First-principles data

At the transition-state theory on HSE06-D3(BJ)//r2SCAN+rVV10 with a ωB97M-V cluster correction level, the reaction GeCl4(g) → GeCl3* + Cl* (dissociative adsorption) at the two atoms of the upper terrace's last dimer (bare Si and bare Si) on otherwise H-saturated Si(001)(2×1) containing rebonded SB steps (4.73 nm² cell) (remark: r2SCAN+rVV10 missed its lab check on barriers) shows a log10 of the rate constant in s⁻¹ from the adsorbed state at 800 °C of 11.0 and a log10 of the rate constant in s⁻¹ from the adsorbed state at 1000 °C of 11.2.

According to transition-state theory on r2SCAN+rVV10, the reaction In-O-H* + Ti(OMe)4 → In-O-Ti(OMe)3* + MeOH (next cycle's ligand exchange; following O-H* + InMe3 → O-InMe2* + CH4 and then O-InMe2* + H2O → O-InMe(OH)* + CH4 and then O-InMe(OH)* + H2O → O-In(OH)2* + CH4; the grafted In is bonded to one O and one OH of the surface) on α-cristobalite SiO2(101) with 4.9 single silanols per nm² (1.63 nm² cell) (remark: this method missed its lab check on barriers; the products lie above the transition state; the starting surface has a lower form) has a log10 of the rate constant (s⁻¹) for reaction from the adsorbed state at 100 °C of 1.8, a log10 of the rate constant (s⁻¹) for reaction from the adsorbed state at 200 °C of 4.3, a log10 of the rate constant (s⁻¹) for reaction from the adsorbed state at 300 °C of 5.8 and a log10 of the rate constant (s⁻¹) for reaction from the adsorbed state at 400 °C of 7.0.

At the transition-state theory on RPBE//r2SCAN+rVV10 level, the etch step (*N)TiF3 + HCl(g) → *NH + TiClF3(g) (HCl breaking the last Ti-N back bond; once the site has reacted with 2 HF; Ti in place of the reacting Si atom; the site also has a dative bond to *NH; the site also has a dative bond to *NH2) on β-Si3N4(0001) with surface group densities of 6.0 nm⁻² for NH2 and 6.0 nm⁻² for NH (1.50 nm² cell) (remark: r2SCAN+rVV10 missed its lab check on barriers; a higher saddle may lie on the way; a lower path may exist; a proton is already shared or passed in the adsorbed state; the reference surface relaxed to a lower form) shows a log10 of the rate constant in s⁻¹ for reaction from the adsorbed state at 25 °C of -48.5, a log10 of the rate constant in s⁻¹ for reaction from the adsorbed state at 250 °C of -21.9 and a log10 of the rate constant in s⁻¹ for reaction from the adsorbed state at 600 °C of -7.7.

At the transition-state theory on rev-vdW-DF2//r2SCAN+rVV10 level, the reaction N-H* + TiCl4 → N-TiCl3* + HCl (first ligand exchange) on GaN(10-10) passivated with one NH2 group per top-layer Ga and one H atom per top-layer N (0.99 nm² cell) (remark: r2SCAN+rVV10 missed its lab check on barriers; a higher saddle may lie on the way; the products lie above the transition state) shows a log10 of the rate constant (s⁻¹) for reaction from the adsorbed state at 100 °C of 0.8, a log10 of the rate constant (s⁻¹) for reaction from the adsorbed state at 200 °C of 3.2, a log10 of the rate constant (s⁻¹) for reaction from the adsorbed state at 300 °C of 4.8 and a log10 of the rate constant (s⁻¹) for reaction from the adsorbed state at 400 °C of 5.9.

At the transition-state theory on r2SCAN+rVV10 level, the reaction CH3* + H* → CH4(g) (recombinative desorption) at two top atoms that face each other across a trough (Ga-CH3 and As-H) on GaAs (110) surface, otherwise clean (1.35 nm² cell) (remark: this method missed its lab check on barriers) shows a log10 of the rate constant in s⁻¹ at 400 °C of 4.5, a log10 of the rate constant in s⁻¹ at 550 °C of 6.0 and a log10 of the rate constant in s⁻¹ at 700 °C of 7.0.

According to transition-state theory on HSE06-D3(BJ)//r2SCAN+rVV10, the reaction O-H* + AlMeCl2 → O-AlCl2* + CH4 (first ligand exchange) on hydroxylated monoclinic-phase HfO2(-111) at 2.3 terminal plus 2.3 bridging OH per nm² (1.31 nm² cell) (remark: r2SCAN+rVV10 missed its lab check on barriers; a barrierless path may exist) has a log10 of the rate constant (s⁻¹) for reaction from the adsorbed state at 100 °C of 2.6, a log10 of the rate constant (s⁻¹) for reaction from the adsorbed state at 200 °C of 4.7, a log10 of the rate constant (s⁻¹) for reaction from the adsorbed state at 300 °C of 6.1 and a log10 of the rate constant (s⁻¹) for reaction from the adsorbed state at 400 °C of 7.1.

According to transition-state theory on HSE06-D3(BJ)//r2SCAN+rVV10, the reaction SiCl3* + H* → SiCl2* + HCl(g) (elimination from an adsorbed fragment; the group's Cl leaves with the other site's H) at two bonded surface atoms (Ge-SiCl3 and Ge-H) on otherwise H-covered Ge(110) (1.36 nm² cell) (remark: not checked against measurements; a state with two lone dangling bonds may have a lower, spin-polarized form) has a log10 of the rate constant in s⁻¹ at 300 °C of -8.7, a log10 of the rate constant in s⁻¹ at 400 °C of -5.4 and a log10 of the rate constant in s⁻¹ at 500 °C of -3.0.

According to transition-state theory on rev-vdW-DF2//r2SCAN+rVV10, the reaction AsH3(g) → AsH2* + H* (dissociative adsorption; AsH2 goes to the Si atom and H to the Ge atom) at the two atoms of one dimer (bare Si and bare Ge) on bare Si0.5Ge0.5(001)-2×1 surface, epitaxially strained to silicon (−2.0%) (2.36 nm² cell) (remark: r2SCAN+rVV10 missed its lab check on barriers; one random arrangement of the alloy) has a log10 of the rate constant in s⁻¹ from the adsorbed state at 800 °C of 9.5 and a log10 of the rate constant in s⁻¹ from the adsorbed state at 1000 °C of 10.0.

At the transition-state theory on HSE06-D3(BJ)//r2SCAN+rVV10 level, the reaction O-AlMeCl* + O → O-AlCl(CH2)* + OH (hydrogen abstraction by a radical; following O-H* + AlMe2Cl → O-AlMeCl* + CH4; the grafted Al is bonded to one O and two OH of the surface) on hydroxylated α-Al2O3(0001) (15.3 bridging OH nm⁻²) (1.37 nm² cell) (remark: not checked against measurements) shows a log10 of the rate constant (s⁻¹) for reaction from the adsorbed state at 100 °C of 11.0, a log10 of the rate constant (s⁻¹) for reaction from the adsorbed state at 200 °C of 11.4, a log10 of the rate constant (s⁻¹) for reaction from the adsorbed state at 300 °C of 11.6 and a log10 of the rate constant (s⁻¹) for reaction from the adsorbed state at 400 °C of 11.8.